crystal	symmetry	system	theory	remark	surface energy per unit area [J m⁻²]
Ta2Nb9 (001)	C2/m	18.6 Å thick	PET-OMat-S (machine-learned potential)	-	2.36
Ag5Al2 (110)	I4/mmm	10.8 Å thick	HSEsol	doubtful: it includes the strain energy of another functional's geometry	1.09
Mg8Rh2Au (001)	C2/m	12.4 Å thick	BEEF-vdW	doubtful: it includes the strain energy of another functional's geometry	1.19
PtCu3 (100)	I4/mmm	5.6 Å thick	PET-OMat-S (machine-learned potential)	-	1.72
NbCoB2	Pnma	(010) surface, 6.3 Å film	r2SCAN meta-GGA	-	3.35
YScAg4 (101)	P4/mmm	10.0 Å thick	DFT (PBEsol)	-	1.54
HfNbCSn (11-20)	P-3m1	8.2 Å thick	r2SCAN+SOC	doubtful: it includes the strain energy of another functional's geometry	2.11
Y4CuZn2Ga (11-20)	R-3m	9.9 Å thick	r2SCAN meta-GGA	-	1.15
Ni2AuZn (100)	Pmmn	4.2 Å thick	DFT-LDA	doubtful: it includes the strain energy of another functional's geometry	2.19
Hf4NbC2N3 (010)	Cm	6.8 Å thick	PET-MAD-S 1.6 (machine-learned potential)	-	1.64
BaAu2Sn (11-20)	R-3m	11.9 Å thick	r2SCAN+SOC	doubtful: it includes the strain energy of another functional's geometry	0.61
CuInS2 (110)	Pnma	9.2 Å thick	r2SCAN+D3(BJ)	doubtful: it includes the strain energy of another functional's geometry	0.63
In3Al2P5	C2/m	(010) surface, 3.7 Å film	r2SCAN+SOC	doubtful: it includes the strain energy of another functional's geometry	0.52
CaAlSi	I41md	(100) surface, 8.4 Å film	SevenNet-0 (machine-learned potential)	-	0.77
Y6As5Bi	C2/m	(010) surface, 6.2 Å film	MACE-MPA-0 (machine-learned potential)	-	1.44
Y3Si (010)	Pnma	13.6 Å thick	HSE06 hybrid DFT	doubtful: it includes the strain energy of another functional's geometry	1.14